formula, case, theory, remark, atoms-in-molecules (AIM) charge on O in the ground state [e], "Q_Bader of O (final state, incl. core-hole charge) [e]"
hydroxylated monoclinic HfO2(001) surface (7.6 bridging OH/nm²), "surface O atom (bonded to H and 2 Hf, and to Hf of the adsorbate; 0.1 Å above the adsorbate-free surface's top heavy atom) beside the adsorbed product of the step O-H* + Hf(NMe2)4 → O-Hf(NMe2)3* + HNMe2, coverage = 0.95/nm2", r²SCAN on r²SCAN+rVV10 geometries, the product may have lower forms, -1.35, -0.87